At the LAK on r2SCAN geometries level, an O atom (bonded to 3 Ga; 2.73 Å from the defect) at an O vacancy with one H 2.1 Å away (charge -1; as H on metal; the missing O was bonded to 3 Ga; the metals nearest to the vacant site are Ga at 1.5 Å, Ga at 1.6 Å, Ga at 2.1 Å, Ga at 3.2 Å and Zn at 3.3 Å) in a-Ga-Zn-O (cation ratio Ga:Zn = 5:1) (remark: such values missed their lab check; a learned potential made the glass; metals trap two of the electrons; the sign means little, as η is near 1) shows a quadrupole coupling C_Q of ¹⁷O of 5.08 MHz.